Calculations on a pair of neutral Co and Tc atoms in vacuum (lowest electronic state found, classical scattering, repulsive part of the potential, vs. center-of-mass energy) with scalar-relativistic LDA (remark: not checked against measurements) yield a diffusion cross-section Q⁽¹⁾ at E = 100 eV of 3.56 Å², a diffusion cross-section Q⁽¹⁾ at E = 300 eV of 2.34 Å², a diffusion cross-section Q⁽¹⁾ at E = 1000 eV of 1.36 Å² and a diffusion cross-section Q⁽¹⁾ at E = 3000 eV of 0.731 Å².
With scalar-relativistic MP2, we obtain for a pair of neutral Sr and Tc atoms in vacuum (zero of energy at infinitely separated atoms, lowest electronic state obtained) (remark: not checked against measurements; less sure, as one determinant describes the pair poorly) an E_int at R = 2 Å of 1.416 eV and an E_int at R = 2.2 Å of 0.317 eV.
With optB88-vdW//rev-vdW-DF2, we obtain for the surface reaction SiCl2F* → SiCl2* + F* on the Si-terminated PtSi(011) surface (axes b < a < c) (remark: the same calculation in rev-vdW-DF2 missed its lab check) a reaction barrier measured from the adsorbed reactant of 0.65 eV.
With HSE06 on r2SCAN geometries, we obtain for an In atom (bonded to 5 O; 3.72 Å from the defect) at an O vacancy holding two H (charge +2; as one H on metal and a hydroxyl; the missing O was bonded to 3 In; nearest metals In at 1.8 Å, In at 2.2 Å, In at 2.3 Å, In at 3.7 Å and In at 3.7 Å) in amorphous In-Ga-O with In:Ga = 3:1 (remark: such values missed their lab check, which had only other elements; a learned potential made the glass) a quadrupole coupling constant C_Q of ¹¹⁵In of 138 MHz.
With optB88-vdW//r2SCAN+rVV10, we obtain for the reaction [C2H3O2]* + MoCl5 → Cl* + [C2H3O2]MoCl4* at a full inhibitor layer of acetic acid (bound by AcOH + OH* → C2H3O2* + H2O; 3.8 per nm²), less one molecule per cell, on model Ru native oxide: disordered RuO2 overlayer on Ru(0001), 3.8 OH per nm² (supercell area of 1.57 nm²) (remark: not checked against measurements; its electronic state is in doubt; one patch of a glass that a learned potential made; other bonds change too; the reference layer relaxed to a lower form) a final-state energy with products adsorbed, relative to reactants at infinite separation of -2.22 eV.
With ωB97X-D3(BJ), we obtain for the gas-phase reaction MoO2Br2 + Si(NH2)(OSiH3)3 → MoO(NHSi(OSiH3)3)(OH)Br2 (second reactant: a molecular model of an amino group on oxide; surface modeled: silicon oxynitride) a Hirshfeld charge of Mo in the first reactant of 0.83 e, a R_H–N (reacting bond in reactant 2) of 1.01 angstrom and a Mayer bond order in reactant 2 of the H–N bond involved in the reaction of 0.93.
With HSE06 on r2SCAN geometries, we obtain for an O atom (bonded to 1 In and 2 Ga; 3.26 Å from the defect) at interstitial H (charge +1; as a hydroxyl; nearest metals In at 2.6 Å, Ga at 2.7 Å, Zn at 2.7 Å, Zn at 2.8 Å and Ga at 3.0 Å) in amorphous-phase InGaZnO4 (remark: such values missed their lab check; a learned potential made the glass) a ¹⁷O quadrupolar coupling constant C_Q of 5.16 MHz.
Calculations on w-CuI with a 180° domain wall on (11-20) (armchair-type inversion domain boundary, (0001) biaxial strain +3%) with HSE06 on r2SCAN+rVV10 geometries (remark: not checked against measurements; small changes of the gap are unreliable) yield a computed VBM–CBM gap (of a single domain, on the supercell's k-mesh) of 2.60 eV, a computed VBM–CBM gap (with the walls, on the supercell's k-mesh) of 2.57 eV, an upward shift of the valence band top from its single-domain position of -0.04 eV and a conduction band edge energy referenced to the single-domain conduction band edge of -0.06 eV.
Calculations on the gas-phase silylation Rh(CH2CHCH2)(CO)2 + Si2H6 → Rh(SiH3)(CO)2 + SiH3CH2CHCH2 with ωB97X-D3(BJ) yield a reacting Rh-C bond length in reactant 1 of 2.17 angstrom, a Mayer bond order in reactant 1 of the Rh–C bond involved in the reaction of 1.51, a Hirshfeld charge of Rh in the first reactant of 0.16 e, a bond length r(Si–Si) for the reacting bond of reactant 2 of 2.33 angstrom, a MBO of the reacting Si–Si bond in reactant 2 of 0.95 and a Hirshfeld stockholder charge on the Si atom where the second reactant reacts of 0.2 e.
Calculations on a Hf atom (in C6H18HfN3; bonded to 3 N, and to 3 O of the surface) of the adsorbed product of the step Hf(NMe2)4 → Hf(NMe2)3* + NMe2* on clean rutile TiO2(110) surface (adsorption density 0.87 nm⁻²) with r2SCAN ΔSCF on r2SCAN+rVV10 geometries (remark: not checked against measurements; the product may have lower forms; less sure for a transition metal in a compound) yield a Hf 4f7/2 CLS (reference: Hf bonded to 4 N in gas-phase TDMAHf) of 1.47 eV, an initial-state part of the Hf 4f7/2 shift (relative to Hf bonded to 4 N in gaseous Hf(NMe2)4) of 2.62 eV and a final-state (screening) part of the Hf 4f7/2 shift (relative to Hf bonded to 4 N in gaseous Hf(NMe2)4) of -1.15 eV.
With r2SCAN+rVV10, we obtain for Zr(NMe2)4 adsorbed on bare monoclinic ZrO2(-111) (not dissociated, surface concentration 0.75E14 cm-2) (remark: at best metastable, as a reacted form is lower in r2SCAN+rVV10) a min. d(Zr–O), adsorbate Zr to surface O of 2.19 angstrom, a min. d(N–Zr), adsorbate N to surface Zr of 2.31 angstrom, a largest change in Zr-N bond length on adsorption of 0.254 angstrom, a largest change in C-N bond length on adsorption of 0.024 angstrom and a largest change in C-H bond length on adsorption of 0.013 angstrom.
Calculations on Sc on Ga's site next to a vacancy of Ga in wurtzite GaN (space group P63mc) (net spin 1 μB at charge -2 and 0 μB at charge -3) with HISS (remark: such values missed their lab check) yield a lattice relaxation energy in charge state -2, starting from the relaxed structure of charge state -3 of 0.70 eV, a Huang-Rhys parameter for charge state -2, from the relaxed geometry of charge state -3 of 16, an effective phonon energy at charge -2, -2/-3 configuration coordinate of 39 meV, a lattice relaxation energy in charge state -3, starting from the relaxed structure of charge state -2 of 0.74 eV, a Huang-Rhys parameter for charge state -3, from the relaxed geometry of charge state -2 of 16 and an effective phonon energy at charge -3, -2/-3 configuration coordinate of 43 meV.